Simulation summary

Calculations on Ca3TlN (Pm-3m) with DFT (r2SCAN) yield an interband imaginary permittivity ε″ at 0.5 eV of 18, an interband imaginary permittivity ε″ at 0.75 eV of 14, an interband imaginary permittivity ε″ at 1 eV of 7.3, an interband imaginary permittivity ε″ at 1.25 eV of 5.3, an interband imaginary permittivity ε″ at 1.5 eV of 4.8 and an interband imaginary permittivity ε″ at 2 eV of 5.3. Calculations on tetragonal Ni2PdAl2 (P4/mbm, tetragonal) with DFT (r2SCAN) yield a 3d-projected electron count per Ni site in the occupied bands of 8.9, a centre of gravity of the occupied Ni 3d states with respect to the Fermi energy of -2.06 eV, a 4d-projected electron count per Pd site in the occupied bands of 9.3, a centre of gravity of the occupied Pd 4d states with respect to the Fermi energy of -3.06 eV, a 3p-projected electron count per Al site in the occupied bands of 2.4 and a centre of gravity of the occupied Al 3p states with respect to the Fermi energy of -4.03 eV. Calculations on HfTa5C5 (C2/m) with DFT (r2SCAN) yield a stiffness matrix element C44 of 155 GPa, a stiffness matrix element C55 of 198 GPa, a stiffness matrix element C66 of 153 GPa, a stiffness matrix element C15 of -29.9 GPa, a stiffness matrix element C25 of -0.3 GPa and a stiffness matrix element C35 of 33.5 GPa. Calculations on tetragonal Ca2GeSiN4 (I-4, tetragonal) with DFT (r2SCAN) yield a K/G of 1.94, a longitudinal sound velocity of 7.70 km s⁻¹, a sound velocity vT (shear mode) of 4.26 km s⁻¹, a Debye sound velocity vD of 4.74 km s⁻¹, a Debye temperature (ΘD) of 608 K and a κ_min of 1.7 W/mK. Calculations on orthorhombic SrNiGa2 (Cmcm, orthorhombic) with DFT (r2SCAN) yield a hyperbolic bandwidth of 0.00 eV and a mean interband ε″ (800–2500 nm) of 34. With DFT (r2SCAN), we obtain for trigonal Rh2Cu (P-3m1, trigonal) an average volume of rhodium atoms by Bader partitioning of 14.1 Å^3 and an average volume of copper atoms by Bader partitioning of 11.2 Å^3. With DFT (r2SCAN), we obtain for monoclinic Ca6PN2 (C2/m, monoclinic) an ωp of 0.20 eV, an rms Fermi velocity ⟨v_F²⟩^(1/2) of 1.23 ×10⁵ m/s, a plasma frequency along the direction where it is lowest of 0.17 eV, a largest principal plasma frequency of 0.24 eV and a transport spin polarisation of -33 %. With DFT (r2SCAN), we obtain for orthorhombic Ca3Zn4Si4 (Immm, orthorhombic) an E_f of -0.41 eV per atom. With DFT (r2SCAN), we obtain for monoclinic NaBaB5O9 (P21/c, monoclinic) a stiffness matrix element C46 of 4.9 GPa. Calculations on NaMgMoF6 (P-31c) with r2SCAN+U yield an effective mass of conduction electrons within the a–b plane of 1.9 m_0 and an electron effective mass along the c axis of 2.7 m_0. With DFT (r2SCAN), we obtain for monoclinic BaMg11Al (C2/m, monoclinic) a calculated band-gap energy of 0.00 eV. Calculations on hexagonal Mn4CoGaN2 (P-6m2, hexagonal) with DFT (r2SCAN) yield a density of electronic states at εF of 0.44 per eV per atom.